Simulation summary

1. CsBC2F8 (P21/m), Cl substitutional on F (site 2 of 5), 1/16 substitution: r2SCAN calculated largest E_g near the Fermi energy 6.524 eV, calculated energy gap between occupied and unoccupied states 6.524 eV